Calculated properties

We ran WC on O6PbSrTi2 (space group No. 123) (remark: doubtful: it includes the strain energy of another functional's geometry) and found that its formation enthalpy is -2.79 eV atom⁻¹.
We ran DFT-LDA on CoRh (space group No. 65) and found that its formation enthalpy is 0.31 eV atom⁻¹.
We ran DFT (PBE) on HfIrO8V2 (space group No. 12) and found that its formation enthalpy is -2.20 eV atom⁻¹.
When ordered Hf0.5Ti0.5N (space group No. 187) is calculated with SCAN (remark: doubtful: it includes the strain energy of another functional's geometry), the formation enthalpy is -1.87 eV atom⁻¹.
We ran PBE+D3(BJ) on MoS2Te2Ti (space group No. 156) and found that its formation enthalpy is -0.75 eV atom⁻¹.
When Ge2Ir5PdSi (space group No. 38) is calculated with DFT (PBEsol), the formation enthalpy is -0.17 eV atom⁻¹.
When ordered InP0.5Sb0.5 (space group No. 166) is calculated with rSCAN (remark: doubtful: it includes the strain energy of another functional's geometry), the formation enthalpy is -0.05 eV atom⁻¹.
We ran DFT-LDA on Hf3SnO8 (space group C2/c) and found that its formation enthalpy is -3.47 eV atom⁻¹.
We ran DFT-LDA on ordered Sn0.5Ge0.5O2 (space group No. 65) (remark: doubtful: it includes the strain energy of another functional's geometry) and found that its formation enthalpy is -1.97 eV atom⁻¹.
When ordered GeS1.5Te0.25Se0.25 (space group No. 6) is calculated with r2SCAN+rVV10 (remark: doubtful: it includes the strain energy of another functional's geometry), the formation enthalpy is -0.25 eV atom⁻¹.
We ran DFT (PBEsol) on Al2InN5Y2 (space group No. 160) and found that its formation enthalpy is -1.03 eV atom⁻¹.
We ran RPBE on GaO3Y (space group No. 156) (remark: doubtful: it relaxed to a cell whose proportions differ from the given one's by over 8%) and found that its formation enthalpy is -2.37 eV atom⁻¹.